{"compound": "a Ge dangling bond (backed by two Ge and one Si) near the interface of SiO2 on relaxed Si0.25Ge0.75(001)", "system": "0.5 Å into the Si0.25Ge0.75 from interface 2, total charge 0, reaction: Ge-H + HF → Ge-F + H2", "method": "r²SCAN", "remark": "one path at one site in one model; the products have a lower arrangement; not checked against measurements", "reverse barrier [eV]": 1.05, "reaction energy (final less initial state) [eV]": 0.54}
{"compound": "clean In0.5Ga0.5As(110) surface", "system": "etch step *In + *AsH2 + HF(g) → *In-F + AsH3(g) (HF turning AsH2 into AsH3, with its F going to In; once the site has reacted with 2 HF), cell area 1.46 nm²", "method": "HSE06-D3(BJ)//r2SCAN+rVV10", "remark": "not checked against measurements; a higher saddle may lie on the way; the alloy is an ordered stand-in; the barrier may be largely the molecule's release from another site; the saddle covers only a later part of the step; the saddle covers only part of the step", "reverse barrier (from the adsorbed products) [eV]": 0.82}
{"compound": "O vacancy near the amorphous Hf0.5Zr0.5O2/amorphous SiO2 interface", "system": "1.9 Å into the amorphous Hf0.5Zr0.5O2 from interface 1, total charge +1, reaction: H in the O vacancy → the vacancy + H on a nearby anion", "method": "HISS", "remark": "one path at one site in one model; the products have a lower arrangement; not checked against measurements", "reverse barrier [eV]": 0.58, "reaction energy (final less initial state) [eV]": 2.47}
{"compound": "GaN(0001):Cl (3 Cl per 4 top Ga)", "system": "etch step *GaCl + HCl(g) → *GaCl-Cl + H (on 1 N), where Cl is shared with Ga and Ga (HCl splitting its H-Cl bond), Ga site with initial d(Ga–N) = 1.94, 1.95, 1.97 Å and d(Ga–Cl) = 2.17 Å, 1.05 nm² supercell", "method": "HSE06-D3(BJ)//r2SCAN+rVV10", "remark": "not checked against measurements; a higher saddle may lie on the way; a lower path may exist; the polar slab has an unscreened field; the saddle covers only a later part of the step; the saddle covers only part of the step", "reverse barrier [eV]": 1.06}
{"compound": "regular Si-O bonding site near the all-amorphous interface of HfO2 on SiO2", "system": "1.3 Å into the amorphous SiO2 from interface 1, total charge 0, reaction: among the atoms of Si-O + HCl, a step that breaks Cl-H and forms O-H and Si-Cl", "method": "r²SCAN", "remark": "one path at one site in one model; a more direct path may be much lower; the climb out of an intermediate well exceeds this barrier; more than one step, with one saddle converged; not checked against measurements", "reverse barrier [eV]": 0.18}
{"compound": "amorphous Al2O3 (bare surface)", "system": "etch step *AlBr + HBr(g) → *AlBr-Br + H (on 1 Br) (HBr splitting its H-Br bond; once the site has reacted with 1 HBr), before the step the site Al has bonds of 1.71, 1.79 and 1.82 (to O) and 2.27 Å (to Br), 1.11 nm² slab cell", "method": "r2SCAN+rVV10", "remark": "not checked against measurements; a lower path may exist; one patch of a glass that a learned potential made; other bonds change too; the product isn't quite the equation's", "reverse barrier [eV]": 0.71}
{"compound": "near-interface Si dangling bond with two O and one Si back-bonds at SiO2 on Si(110)", "system": "1.4 Å into the amorphous SiO2 from interface 1, total charge 0, reaction: Si-F + H2O → Si-OH + HF", "method": "RPBE", "remark": "one path at one site in one model; a route with other bond changes is lower; the products have a lower arrangement; not checked against measurements", "reverse barrier [eV]": 0.45}
{"compound": "clean Cu2O(111)", "system": "etch step COF2(g) → COF (on 1 Cu and 1 O) + F (on 2 Cu), with the surface's Cu-Cu formed, and Cu-Cu, Cu-Cu, Cu-O and Cu-O parted (COF2 breaking its C-F bond), 1.24 nm² supercell", "method": "RPBE//r2SCAN+rVV10", "remark": "not checked against measurements; the path starts from an adduct; the reference surface relaxed to a lower form; the saddle covers only a later part of the step; the saddle covers only part of the step; the surface is metastable, as it has a lower form", "reverse barrier [eV]": 1.50}
{"compound": "β-Si3N4(0001) with 6.0 NH2 and 6.0 NH per nm²", "system": "etch step (*N)2(*NH)SiCl + HF(g) → (*N)(*NH)SiClF + *NH (HF breaking the Si-N back bond (to *N)), 1.50 nm² cell", "method": "HSE06-D3(BJ)//r2SCAN+rVV10 with a CCSD(T) cluster correction", "remark": "r2SCAN+rVV10 missed its lab check on barriers; a higher saddle may lie on the way; the saddle covers only a later part of the step; the saddle covers only part of the step", "reverse barrier [eV]": 0.80}
{"compound": "near-interface O vacancy in Al2SiO5/GaN(0001)", "system": "2.4 Å into the amorphous Al2SiO5 from interface 1, the Ga face, (0001), of GaN against Al2SiO5, total charge 0, reaction: Si-Si + H2 → Si-H + H-Si", "method": "r²SCAN", "remark": "one path at one site in one model; not checked against measurements", "reverse barrier [eV]": 2.49}
{"compound": "Si(100)-(2×1), with one Cl on each dimer atom", "system": "etch step (*Si)2(*SiCl)Si• + Cl2(g) → (*Si)2(*SiCl)SiCl + Cl(g) (the dangling bond taking Cl from Cl2), 1.18 nm² cell", "method": "rev-vdW-DF2//r2SCAN+rVV10", "remark": "r2SCAN+rVV10 missed its lab check on barriers; a higher saddle may lie on the way; a state is metallic, and so sensitive to the k-mesh; semilocal DFT tends to lower or remove radicals' barriers; the by-product is still bonded", "reverse barrier (from the adsorbed products) [eV]": 2.50, "overall barrier (largest rise from any state to a later one, desorption included) [eV]": 1.38}
{"compound": "clean GaP(110)", "system": "etch step *Ga + *PH2 + HBr(g) → *Ga-Br + PH3(g) (HBr turning PH2 into PH3; once the site has reacted with 2 HBr), 1.25 nm² supercell", "method": "rev-vdW-DF2//r2SCAN+rVV10", "remark": "not checked against measurements; a higher saddle may lie on the way; the saddle covers only a later part of the step; the saddle covers only part of the step", "reverse barrier (from the adsorbed products) [eV]": 0.67}
{"compound": "(2×1) phase of H-covered Ge(001)", "system": "reaction GeH3SiH3(g) + H* → GeH3* + SiH4(g) (exchange with a surface group; the two bonds swap partners) at a surface Sn atom next to Ge, 2.56 nm² supercell", "method": "HSE06-D3(BJ)//r2SCAN+rVV10", "remark": "not checked against measurements; the path's product lies well above the lowest", "reverse barrier (from the adsorbed products) [eV]": 0.91}
{"compound": "Si dangling bond back-bonded to two Si and one O near the HfSiO4/Si(001) interface", "system": "0.6 Å into the Si from interface 2, the lower (001) face of Si against HfSiO4, total charge 0, reaction: Si• + H2S → Si-SH + H", "method": "HSE06", "remark": "one path at one site in one model; the bonds that change differ from those named; the released atom ends up bonded, not free; not checked against measurements", "reverse barrier [eV]": 0.87}
{"compound": "α-cristobalite SiO2(101) at a single-silanol coverage of 4.9 groups/nm²", "system": "etch step (*O)TiF3 + H2O(g) → *OH + TiF3(OH)(g) (H2O breaking the last Ti-O back bond; once the site has reacted with 2 HF; Ti in place of the reacting Si atom; the site also has a dative bond to *OH), cell area 1.63 nm²", "method": "r2SCAN+rVV10", "remark": "this method missed its lab check on barriers; a higher saddle may lie on the way; the saddle covers only a later part of the step; the saddle covers only part of the step", "reverse barrier (from an intermediate) [eV]": 0.81}
{"compound": "Si0.5Ge0.5(100)-2×1 with one H saturating the dangling bond of each dimer atom", "system": "etch step (*Si)Ge(OH)3 + H2O(g) + H2O(g) → *SiH + Ge(OH)4(g) + H2O(g) (H2O breaking the last Ge-Si back bond, with a second H2O as the proton's relay; once the site has reacted with 2 H2O), initial d(Ge-O) = 1.78, 1.79, 1.80 Å and d(Ge-Si) = 2.39 Å at the reacting Ge, 2.39 Å bond broken, cell area 1.22 nm²", "method": "RPBE//r2SCAN+rVV10", "remark": "r2SCAN+rVV10 missed its lab check on barriers; a lower path may exist; may include the relief of strain in an etched pit; one random arrangement of the alloy", "reverse barrier (from the adsorbed products) [eV]": 1.94}
{"compound": "a Si dangling bond (backed by one Ge, one O and one Si) near the interface of HfO2/SiO2 on Si0.75Ge0.25(001) strained to Si", "system": "0.6 Å into the Si0.75Ge0.25 from interface 1, the upper (001) face of Si0.75Ge0.25 against SiO2, total charge 0, reaction: Si• + H2O → Si-OH + H", "method": "HISS", "remark": "one path at one site in one model; the released atom ends up bonded, not free; an end point may not be fully relaxed; the path dips below its end; the products have a lower arrangement; not checked against measurements", "reverse barrier [eV]": 0.71}
{"compound": "clean (001) surface of anatase TiO2", "system": "etch step *TiBr3 + HBr(g) → *TiBr3-Br + H (on 1 O), where Br is shared with Ti (HBr splitting its H-Br bond; once the site has reacted with 3 HBr), 1.28 nm² supercell", "method": "ωB97M-V//r2SCAN+rVV10", "remark": "not checked against measurements; a higher saddle may lie on the way; the product isn't quite the equation's; the saddle covers only a later part of the step; the saddle covers only part of the step; the surface is metastable, as it has a lower form", "reverse barrier (from an intermediate) [eV]": 1.14}
{"compound": "bare hexagonal La2O3(0001)", "system": "etch step *OH + *OH → *O + H2O(g) (H2O forming from OH and a neighbouring OH; once the site has reacted with 2 HF), cell area 1.20 nm²", "method": "HSE06-D3(BJ)//r2SCAN+rVV10", "remark": "not checked against measurements; a higher saddle may lie on the way; other bonds change too; the initial surface may have a lower form; the saddle covers only a later part of the step; the saddle covers only part of the step", "reverse barrier (from the adsorbed products) [eV]": 0.26}
{"compound": "N dangling bond bonded to three Ga in the HfO2/GaN(0001) interfacial region", "system": "1.2 Å into the GaN from interface 2, the N face, (000-1), of GaN against HfO2, total charge 0, reaction: N• + H2 → N-H + H", "method": "r2SCAN+rVV10", "remark": "one path at one site in one model; the released atom ends up bonded, not free; the products have a lower arrangement; not checked against measurements", "reverse barrier [eV]": 2.24, "reaction energy (final less initial state) [eV]": -2.00}
{"compound": "bare bixbyite In2O3(111)", "system": "etch step *OH + *OH → *O + H2O(g) (H2O forming from OH and a neighbouring OH; once the site has reacted with 2 HBr), 1.78 nm² cell", "method": "rev-vdW-DF2//r2SCAN+rVV10", "remark": "not checked against measurements; the initial surface may have a lower form; the product is barely a minimum", "reverse barrier (from the adsorbed products) [eV]": 0.01}
{"compound": "pristine Re(0001) surface", "system": "reaction TiCl4 → TiCl3* + Cl* (dissociative adsorption), 1.05 nm² supercell", "method": "rev-vdW-DF2//r2SCAN+rVV10", "remark": "r2SCAN+rVV10 missed its lab check on barriers; a higher saddle may lie on the way; other bonds change too; the saddle covers only a later part of the step; the saddle covers only part of the step", "reverse barrier [eV]": 0.22}
{"compound": "threefold-coordinated Ga with a dangling bond, bonded to two As and one O, near the interface of Al2O3 on the cation-terminated In0.5Ga0.5As(001) surface", "system": "0.5 Å into the In0.5Ga0.5As from interface 2, the lower cation-terminated (001) face of In0.5Ga0.5As against Al2O3, total charge 0, reaction: among the atoms of Ga-H + H′2, a step that breaks In-H and H-H and forms Ga-H, In-O and H-H", "method": "r2SCAN+rVV10", "remark": "one path at one site in one model; a more direct path may be much lower; not checked against measurements", "reverse barrier [eV]": 0.71}
{"compound": "NiCl2 (10-14)", "system": "ligand transfer Cl* + Ga(CH3)3 → CH3* + GaCl(CH3)2, which hands CH3 to a top Ni atom (originally bonded to 5 Cl), 1.44 nm² supercell", "method": "rev-vdW-DF2//r2SCAN+rVV10", "remark": "r2SCAN+rVV10 missed its lab check on barriers; a higher saddle may lie on the way; a lower path may exist; its electronic state is in doubt; the saddle may be that of another motion", "reverse barrier (from the adsorbed products) [eV]": -0.02}
{"compound": "clean InP(110)", "system": "etch step SF6(g) → 2 F (each on 1 In) + SF4 (near the surface, with no covalent bond to it) (SF6 breaking its S-F bond), 1.47 nm² supercell", "method": "r2SCAN+rVV10", "remark": "not checked against measurements; a spin crossing wasn't calculated; its electronic state is in doubt", "reverse barrier [eV]": 1.48}
{"compound": "clean TiN(100)", "system": "reaction Zr(NEtMe)4 → Zr(NEtMe)3* + NEtMe* (dissociative adsorption), 1.16 nm² supercell", "method": "r2SCAN+rVV10", "remark": "this method missed its lab check on barriers; a higher saddle may lie on the way; crowded by its periodic images; the saddle covers only a later part of the step; the saddle covers only part of the step", "reverse barrier [eV]": 0.54}
{"compound": "otherwise H-terminated Ge(001)-(2×1)", "system": "reaction SiH3* + H* → SiH2* + H2(g) (elimination from an adsorbed fragment; the group's H leaves with the other site's H) at neighbouring atoms of two dimers in one row (Ge-SiH3 and Ge-H), 2.56 nm² supercell", "method": "rev-vdW-DF2//r2SCAN+rVV10", "remark": "not checked against measurements", "reverse barrier (from the adsorbed products) [eV]": 1.44}
{"compound": "V_O near the HfO2/Ge(001) interface", "system": "0.4 Å into the amorphous HfO2 from interface 1, the upper (001) face of Ge against HfO2, total charge +2, reaction: H in the O vacancy + H on a nearby anion → the vacancy + H2", "method": "HSE06", "remark": "one path at one site in one model; the vacancy has moved by the end; not checked against measurements", "reverse barrier [eV]": 0.76, "reaction energy (final less initial state) [eV]": 0.88}
{"compound": "hydroxylated β-Ga2O3 substrate, (010) face, OH site density 5.8 nm^-2 (terminal) and 5.8 nm^-2 (bridging)", "system": "reaction O-InEt2* + H2O → O-InEt(OH)* + C2H6 (co-reactant's ligand exchange; following O-H* + InEt3 → O-InEt2* + C2H6; the grafted In is bonded to one O and two OH of the surface), 1.37 nm² supercell", "method": "r2SCAN+rVV10", "remark": "this method missed its lab check on barriers; a higher saddle may lie on the way; a lower path may exist; the saddle covers only a later part of the step; the saddle covers only part of the step", "reverse barrier (from the adsorbed products) [eV]": 1.47}
{"compound": "Si3≡Si• dangling bond near the HfO2/Si(001) interface", "system": "0.7 Å into the Si from interface 2, the lower (001) face of Si against HfO2, total charge 0, reaction: Si• + H2S → Si-SH + H", "method": "HSE06", "remark": "one path at one site in one model; a route with other bond changes is lower; the released atom ends up bonded, not free; not checked against measurements", "reverse barrier [eV]": 0.91}
{"compound": "O vacancy near the interface of SiO2 on Si0.5Ge0.5(001) strained to Si", "system": "2.0 Å into the amorphous SiO2 from interface 1, total charge +1, reaction: among the atoms of Si-H-Si, a step that breaks Si-H and forms Si-Si and O-H", "method": "r²SCAN", "remark": "one path at one site in one model; a more direct path may be much lower; the products have a lower arrangement; not checked against measurements", "reverse barrier [eV]": 1.62}
{"compound": "bare W(110)", "system": "reaction F* + SiMe3* → SiMe3F (ligand's removal by a reducing agent's fragment; following SiMe3F → SiMe3* + F*; the grafted Si is bonded to three W of the surface), 1.13 nm² cell", "method": "RPBE//r2SCAN+rVV10", "remark": "not checked against measurements; other bonds change too", "reverse barrier (from the adsorbed products) [eV]": 0.68}